Computed values

ordered GaTe0.5Se0.5 (P63mc) / TASK / computed excess of the least direct gap over the band gap in TASK: 0.00 eV
NaZnAlS3 (Cc) / TASK / computed excess of the least direct gap over the band gap in TASK: 0.00 eV
Rb3K3NaMg7H8F13 (Pmm2) / TASK / computed excess of the least direct gap over the band gap in TASK: 0.64 eV
ordered LaHf0.5Ti0.5O2N (P21) / TASK / computed excess of the least direct gap over the band gap in TASK: 0.38 eV
PtSnS4 (R-3m) / TASK / computed excess of the least direct gap over the band gap in TASK: 0.49 eV
LiZnGeTaN4 (I-4) / TASK / computed excess of the least direct gap over the band gap in TASK: 0.07 eV
In2MoO6 (P321) / TASK / computed excess of the least direct gap over the band gap in TASK: 0.00 eV
Zn2SiO4 (I-42m) / TASK / computed excess of the least direct gap over the band gap in TASK: 0.49 eV
ordered AgGa0.5Al0.5Se2 (I-4) / TASK / computed excess of the least direct gap over the band gap in TASK: 0.00 eV
HgGa2Si6S2 (P-3m1) / TASK / computed excess of the least direct gap over the band gap in TASK: 0.12 eV
MgGe2B12 (C2/m) / TASK / computed excess of the least direct gap over the band gap in TASK: 0.18 eV
YTiSbO6 (P312) / TASK / computed excess of the least direct gap over the band gap in TASK: 0.16 eV
Ge5S6 (F-43m) / TASK / computed excess of the least direct gap over the band gap in TASK: 0.00 eV
ordered Rb0.5Li0.5NbSe2 (P-3m1) / TASK / computed excess of the least direct gap over the band gap in TASK: 0.33 eV
GeB4Se4 (I-4) / TASK / computed excess of the least direct gap over the band gap in TASK: 1.08 eV
CaSiTeO6 (P6322) / TASK / computed excess of the least direct gap over the band gap in TASK: 0.30 eV
ZnSi4C4 (P-3m1) / TASK / computed excess of the least direct gap over the band gap in TASK: 2.24 eV
MgC2 (P-6m2) / TASK / computed excess of the least direct gap over the band gap in TASK: 0.17 eV
CuGa2AsS2 (I-4m2) / TASK / computed excess of the least direct gap over the band gap in TASK: 0.00 eV
ordered Ga0.75Al0.25Te0.25Se0.75 (P1) / TASK / computed excess of the least direct gap over the band gap in TASK: 0.00 eV
BeGeN2 (Pna21) / TASK / computed excess of the least direct gap over the band gap in TASK: 0.00 eV
Zr3OS5 (Cm) / TASK / computed excess of the least direct gap over the band gap in TASK: 0.18 eV
ZrSnO4 (Cmmm) / TASK / computed excess of the least direct gap over the band gap in TASK: 0.00 eV
Be2(NH3)B4N4F4 (P3) / TASK / computed excess of the least direct gap over the band gap in TASK: 0.00 eV